Calculated properties

Task: estimate the r²SCAN, quasi-harmonic to first order result for tetragonal Ge2 O7 Sr2 Zn1 [P-421m].
Answer: mean linear thermal expansion at 300 K by r2SCAN 10.4 10⁻⁶/K, mean linear thermal expansion from 300 to 1000 K by r2SCAN 11.6 10⁻⁶/K, mean Grüneisen parameter at 300 K by r2SCAN 1.22 and thermal pressure coefficient at 300 K by r2SCAN 2.63 MPa/K

Task: estimate the r²SCAN, quasi-harmonic to first order result for hexagonal O1 Sb3 Zr5 [P63/mcm].
Answer: mean linear thermal expansion at 300 K by r2SCAN 11.5 10⁻⁶/K, mean linear thermal expansion from 300 to 1000 K by r2SCAN 12.0 10⁻⁶/K, mean Grüneisen parameter at 300 K by r2SCAN 2.22 and thermal pressure coefficient at 300 K by r2SCAN 4.48 MPa/K